Computed values

Formula  Space group  Functional  Remark  Result
Pd3FeAg2 intermetallic  P4/mmm, #123  PBEsol+SOC  -  density of states within about 0.4 eV of the Fermi energy 0.679 states/eV per atom; maximum atom-resolved spin moment 3.141 Bohr magnetons; maximum absolute m_orb over all atomic sites 0.062 Bohr magnetons
Ag2CdGeS4  I-42m, #121  PET-OMat-S (machine-learned potential)  without LO-TO splitting  ω_max(Γ) 345 cm⁻¹
strontium cadmium fluoride (SrCd2F6)  P-31m, #162  r2SCAN  -  harmonic mean of the directional hole effective masses 3.676 mₑ; maximum phonon frequency at Γ (simulation cell) 412.3 cm⁻¹
Ir4PdAuZn6  I4/mmm  r2SCAN  -  ΔE_f -0.28 eV per atom